| Formula | Symmetry | System | Theory | Theoretical Eg (direct) [eV] | expt. |
|---|---|---|---|---|---|
| ordered In0.8Al0.2N | #44 | - | DFT-HSE06 | 1.097 | - |
| ordered Cd0.25Hg0.75O | #6 | -2% (010) biaxial strain | DFT (LDA) | 1.028 | - |
| LaLi2InO4 | P-3m1 | - | DFT-HSE06 | 3.392 | - |
| rock-salt GaN | Fm-3m | +1% uniaxial strain along [001] | r2SCAN0 | 5.058 | unstrained GaN (wurtzite, P63mc): band gap = 3.39 eV (298 K) |
| ZnTe | R3m | - | DFT-HSE06 | 2.250 | ZnTe (F-43m): band gap = 2.3 eV (300 K) |
| Cd4SSe2Te | P-4m2 | at 6 GPa | DFT-HSE06 | 1.598 | - |
| Bi3AgO6 | #10 | - | DSH | 2.101 | - |
| ordered Mg0.6Zn0.4O | #139 | P = 6 GPa | SCAN+rVV10 | 4.061 | - |
| CdZnSn2O6 | R3 | - | DFT-PBEsol | 1.324 | - |
| beta-oxalic acid | - | P = 3 GPa | GW (G₀W₀@HSE06) | 7.300 | - |
| K3RbAu2Sb2 | Pm | - | DFT-PBEsol | 0.980 | - |
| MgLiRbS2 | #119 | - | DFT-r2SCAN | 4.069 | - |